Simulation summary

crystal; space group; theory; formation energy from the elements [eV per atom]
Li6NBr2Cl; I4/m, #87; r2SCAN; -1.28
MnRh5In4; P4/mmm, #123; r2SCAN; -0.52